* the reaction TaH(NH3)Cp2* → TaH(NH2)Cp2* + H* on N-terminated ε-TaN(10-11): optB88-vdW//rev-vdW-DF2 (remark: the same calculation in rev-vdW-DF2 missed its lab check; an adsorbate's ring lies on the surface, and has nearly left its metal) activation barrier relative to the adsorbed reactant 0.64 eV
* breaking of the Sn-O bond in a cluster model of SnO, Sn(OH)-OSnOH, on reaction with H3PO4 in the aqueous phase, 3 further explicit waters, etchant at 1 mol/L, a path on which the metal first binds the new group: PBE0-D3(BJ)/SMD//B3LYP-D4 (remark: this method missed its lab check; no saddle was found, so a constrained structure stands in for it; includes the metal's uptake of water; the metal may hold too few waters; forms with a further bridge, which can be much lower, were left out) ΔG_TS2 relative to the free reactants (Sn-O breaking, T = 25 °C) -96.9 kJ/mol